DFT results

According to DFT-r2SCAN, filled skutterudite LaFe<sub>4</sub>P<sub>12</sub> has a D(E) averaged from about 0.4 eV below to about 0.4 eV above E<sub>F</sub> of 0.298 states/eV per atom.

At the DFT-PBE level, Ta<sub>2</sub>NbB<sub>2</sub> (P4/mbm) shows a D(E) averaged from about 0.4 eV below to about 0.4 eV above E<sub>F</sub> of 0.296 states/eV per atom and an energy of mixing ΔE<sub>mix</sub> (reference states: Nb<sub>3</sub>B<sub>2</sub> and Ta<sub>3</sub>B<sub>2</sub>, both in space group P4/mbm) of 1.826 meV per atom.

At the DFT-PBE level, NbTi<sub>3</sub>Si<sub>2</sub>Ge<sub>2</sub> (Pm) shows a D(E) averaged from about 0.4 eV below to about 0.4 eV above E<sub>F</sub> of 0.596 states/eV per atom.

According to DFT-PBEsol, hexagonal NbSi<sub>2</sub> has a D(E) averaged from about 0.4 eV below to about 0.4 eV above E<sub>F</sub> of 0.328 states/eV per atom.